DFT results

Ga₆ZnMg (P4/mmm, No. 123); r²SCAN (remark: elastically unstable); density 6.07 g/cm³
RhNiLaSbP (P4/nmm, No. 129); r²SCAN; density 8.00 g/cm³
Mg3Pd4Zn (I4/mmm); r²SCAN (remark: elastically unstable); density 7.72 g/cm³
CoRh4ZnGa2 (P4/mmm); r²SCAN; density 10.6 g/cm³
NpGa2 (P6/mmm); r²SCAN; density 9.59 g/cm³
Pd₂V₅Ti (P4̄m2, No. 115); r²SCAN; density 7.55 g/cm³
cubic Cu₃B₇O₁₃Br boracite; r²SCAN; density 4.31 g/cm³
AuBiSeS (R3m, No. 160); r2SCAN+rVV10; density 7.21 g/cm³
ReFeSr₂O₆ (C2/m, No. 12); r2SCAN+U; density 6.85 g/cm³
(NO2)ClO4 (C2/c); r2SCAN+rVV10; density 2.39 g/cm³ [expt.: density 2.2 g/cm³ (solid, single crystal)]
InHg₂Cl (Cmcm, No. 63); r2SCAN+rVV10 (remark: elastically unstable); density 8.57 g/cm³
InTi₂HfB (P4/mmm, No. 123); r²SCAN; density 7.71 g/cm³